Simulation summary

At the GGA-PBEsol level, a neutral barium vacancy (VBa) in ordered BaMg1.5Zn0.5 in R-3m (cell size N_atoms = 24) shows a N(E) within ~0.4 eV of E_F of 0.853 states/eV per atom. According to HSE, neutral aluminum on the silicon site (AlSi) in LaAl2Si2 in P-3m1 (cell size N_atoms = 45) has a N(E) within ~0.4 eV of E_F of 0.280 states/eV per atom. According to AM05, a neutral B-on-Ni antisite in Cr2NiB2 in P4/mbm (40-atom cell) has a N(E) within ~0.4 eV of E_F of 0.732 states/eV per atom. At the rVV10 level, neutral sulfur on the selenium site (SSe) (site 1 of 3) in TaSn2S3Se3 in P3m1 (cell size N_atoms = 36) shows a N(E) within ~0.4 eV of E_F of 0.279 states/eV per atom. According to AM05, a silicon substitutional on aluminum (SiAl) (site 3 of 7) in CuAl3 in P-3m1 (x_Si = 8.33%) has a N(E) within ~0.4 eV of E_F of 0.379 states/eV per atom. At the mBEEF level, K3TiNb2O9 in P-3m1 shows a N(E) within ~0.4 eV of E_F of 0.387 states/eV per atom. According to r²SCAN+D3(BJ), ordered TaSe0.25S1.75 in Pm (remark: doubtful: the cells may differ in a second way, such as a distortion that only some of them made, so their differences needn't come from the stated change) has a N(E) within ~0.4 eV of E_F of 0.484 states/eV per atom and an energy of mixing ΔE_mix (reference states: TaSe2 and TaS2, both in space group R3m) of -0.243 meV atom⁻¹. At the r²SCAN level, a tin substitutional on aluminum (SnAl) (site 2 of 3) in La2Au3AgAl4 in C222 (1/12 substitution) shows a N(E) within ~0.4 eV of E_F of 0.479 states/eV per atom. According to r²SCAN, a silicon substitutional on gallium (SiGa) in Heusler Co2MnGa in Fm-3m (1/8 substitution) has a N(E) within ~0.4 eV of E_F of 0.688 states/eV per atom, a spin polarisation near the Fermi level of 17.60 %, a total magnetization of the cell of 35.24 μ_B and a highest spin magnetic moment among all atomic sites of 3.162 μ_B. At the r²SCAN+rVV10 level, Mg3NbFe8 in Cm shows a N(E) within ~0.4 eV of E_F of 0.705 states/eV per atom, a spin polarisation near the Fermi level of -37.04 % and a highest spin magnetic moment among all atomic sites of 2.635 μ_B. At the HSE level, neutral gold on the tin site (AuSn) in AuSn2Sb in R-3m (cell size N_atoms = 28) shows a N(E) within ~0.4 eV of E_F of 0.415 states/eV per atom. At the r²SCAN level, a neutral Ag vacancy in Ba6AgN in R-3 (32-atom cell) shows a N(E) within ~0.4 eV of E_F of 1.130 states/eV per atom.